Computed values

* lanthanum cobalt copper carbide La2CoCuC [No. 123]: SevenNet-0 (machine-learned potential) lowest zone-center optical phonon frequency (negative if imaginary) 36.99 cm-1
* Sr2Cu2ZnO2S2 [I4/mmm]: DFT-PBEsol ΔEf -1.5 eV atom⁻¹